At the PET-MAD, by classical dynamics level, tetragonal Nb₄Pd₅ in I4/mmm (temperature: 1600) shows an average coefficient of linear thermal expansion between 300 K and 1600 K from MD simulations using a universal machine-learning potential of 12.5 10⁻⁶/K.

At the PET-MAD, by classical dynamics level, trigonal CaAs₂O₆ in P3̄1m (temperature: 1600) shows an average coefficient of linear thermal expansion between 300 K and 1600 K from MD simulations using a universal machine-learning potential of 10.5 10⁻⁶/K.